Crystal, Symmetry, Case, Functional, Remark, Result
B2 LuAu, #221, (001) plane strained biaxially by +2%, GGA-PBEsol, doubtful, energy relative to the unstrained cell 1.974 meV/atom
In2Al5As7, I-4m2, +3% biaxial strain in the (110) plane, PET-MAD-S 1.6 (machine-learned potential), -, "energy relative to the unstrained cell 11.98 meV/atom; mean in-plane stress, positive in tension 2.614 GPa"
IrSn4, Ccce, +1.5% biaxial strain in the (001) plane, r²SCAN, doubtful, energy relative to the unstrained cell 5.065 meV/atom
Pb₂SSe, -, "2D slab, uniaxially strained in-plane by +2%, normal to a shortest lattice vector, remaining dimensions unchanged", DFT-LDA, doubtful: it includes the strain energy of another functional's geometry, energy relative to the unstrained cell 14.24 meV/atom
barium zirconium sulfide (BaZrS₂), #166, "uniaxial strain ∥ [11̄00]: +2.25%, transverse dimensions constant", SevenNet-l3i5 (machine-learned potential), -, "energy relative to the unstrained cell 3.942 meV/atom; uniaxial stress, positive in tension 2.301 GPa"
LaH3, Fm-3m, +0.5% uniaxial strain along [110], MACE-MPA-0 (machine-learned potential), -, "energy relative to the unstrained cell 0.098 meV/atom; uniaxial stress, positive in tension 0.580 GPa"
Na₄Cl₃Br, #139, "+1.5% biaxial strain parallel to (100), zero out-of-plane strain", MACE-MPA-0+D3(BJ) (machine-learned potential), -, "energy relative to the unstrained cell 1.888 meV/atom; mean in-plane stress, positive in tension 0.844 GPa"
intermetallic CuAl₅, #164, -3% uniaxial deformation along [0001], MACE-MPA-0 (machine-learned potential), -, "energy relative to the unstrained cell 3.157 meV/atom; uniaxial stress, positive in tension -2.215 GPa"
hcp silver, #194, (101̄0) plane strained biaxially by +1.2%, PET-OMat-S (machine-learned potential), -, "energy relative to the unstrained cell 1.613 meV/atom; mean in-plane stress, positive in tension 1.228 GPa"
α-quartz silica, #154, "+2% biaxial strain parallel to (0001), zero out-of-plane strain", GGA-PBEsol, -, "energy relative to the unstrained cell 1.597 meV/atom; mean in-plane stress, positive in tension 1.354 GPa"
Pt₂GeSi, #26, +4.5% [100]/[001] shear strain, PET-OMAD-S (machine-learned potential), -, energy relative to the unstrained cell 4.738 meV/atom; shear stress 2.172 GPa
ilmenite-type manganese metastannate, -, (0001) plane strained biaxially by -2.25%, rigid-ion Morse (force field), -, "energy relative to the unstrained cell 12.16 meV/atom; mean in-plane stress, positive in tension -7.265 GPa"
PtInSn, F-43m, +2.4% uniaxial strain along [001], PET-MAD-S 1.6 (machine-learned potential), -, "energy relative to the unstrained cell 2.616 meV/atom; uniaxial stress, positive in tension 1.607 GPa"
magnesium mercury zinc oxide (MgHgZn₂O₄), #156, +2.25% [0001]/[11̄00] shear strain, GGA-PBE, -, energy relative to the unstrained cell 0.420 meV/atom; shear stress 0.439 GPa
tin germanide (SnGe₃), #160, +1.5% [0001]/[11̄00] shear strain, PET-OMat-S (machine-learned potential), -, energy relative to the unstrained cell 0.442 meV/atom; shear stress 0.377 GPa
tetragonal perovskite BTO, -, +1.8% [110]/[001] shear strain, GGA-PBEsol, "doubtful: the cells may differ in a second way, such as a distortion that only some of them made, so their differences needn't come from the stated change", energy relative to the unstrained cell 0.388 meV/atom; shear stress 1.609 GPa
SrCaPbTiO₆, #82, "-2.25% biaxial strain parallel to (001), zero out-of-plane strain", r²SCAN, -, "energy relative to the unstrained cell 14.46 meV/atom; mean in-plane stress, positive in tension -8.465 GPa"
cadmium zinc sulfide (CdZn₂S₃), #156, (0001) plane strained biaxially by +2.4%, Stillinger-Weber (force field), -, "energy relative to the unstrained cell 11.58 meV/atom; mean in-plane stress, positive in tension 3.580 GPa"
hcp iron, -, (101̄0) plane strained biaxially by +1.5%, EAM (force field), -, "energy relative to the unstrained cell -25.14 meV/atom; mean in-plane stress, positive in tension -2.854 GPa"
WMoS₂Te₂, -, "2D slab, +3% in-plane biaxial strain", PET-OMAD-S (machine-learned potential), -, "energy relative to the unstrained cell 19.90 meV/atom; mean in-plane stress, positive in tension 3.194 N/m"
Zr₂Br₅Cl₃, #1, (010) plane strained biaxially by +2.4%, PET-OMat-S+D3(BJ) (machine-learned potential), -, "energy relative to the unstrained cell 3.160 meV/atom; mean in-plane stress, positive in tension 0.625 GPa"
layered perovskite Li₂La₂Ti₃O₁₀, -, (110) plane strained biaxially by -1%, PET-OMat-S (machine-learned potential), -, "energy relative to the unstrained cell 1.670 meV/atom; mean in-plane stress, positive in tension -2.257 GPa"
Si11C, Cm, +1.5% shear strain between [010] and [001], PET-OMat-S (machine-learned potential), -, energy relative to the unstrained cell 0.724 meV/atom; shear stress 0.815 GPa
rhodium ditelluride, #58, +1% uniaxial deformation along [010], PET-OMat-S (machine-learned potential), -, "energy relative to the unstrained cell 0.750 meV/atom; uniaxial stress, positive in tension 1.026 GPa"
zinc tin oxide (ZnSn₃O₄), #107, -2% uniaxial deformation along [001], r2SCAN+D3(BJ), -, "energy relative to the unstrained cell 0.830 meV/atom; uniaxial stress, positive in tension -0.822 GPa"
Ge₂Y₂Te₅, #164, (0001) plane strained biaxially by -0.75%, DFT-LDA, -, "energy relative to the unstrained cell 0.894 meV/atom; mean in-plane stress, positive in tension -0.656 GPa"
scandium indium aluminum nitride (ScInAlN₃), #107, +1% uniaxial deformation along [110], PET-OMAD-S (machine-learned potential), -, "energy relative to the unstrained cell 0.909 meV/atom; uniaxial stress, positive in tension 2.534 GPa"
Sb2Se3, Pnma, +3% uniaxial strain along [010], PET-MAD-S 1.6+D3(BJ) (machine-learned potential), -, "energy relative to the unstrained cell 4.041 meV/atom; uniaxial stress, positive in tension 1.530 GPa"
Os₃NiSb₃As₅, #6, (001) plane strained biaxially by -3%, PET-OMat-S (machine-learned potential), -, "energy relative to the unstrained cell 30.05 meV/atom; mean in-plane stress, positive in tension -8.953 GPa"
Li3Mg3Ag2, Amm2, +1% biaxial strain in the (001) plane, PET-OMat-S (machine-learned potential), -, "energy relative to the unstrained cell 0.521 meV/atom; mean in-plane stress, positive in tension 0.472 GPa"
GeSi₂O₆, #5, +1.6% uniaxial deformation along [001], MACE-MPA-0 (machine-learned potential), -, "energy relative to the unstrained cell 1.007 meV/atom; uniaxial stress, positive in tension 1.476 GPa"
intermetallic Rh₂Cu, #140, "+1.5% biaxial strain parallel to (100), zero out-of-plane strain", MACE-MPA-0 (machine-learned potential), -, "energy relative to the unstrained cell 7.213 meV/atom; mean in-plane stress, positive in tension 5.337 GPa"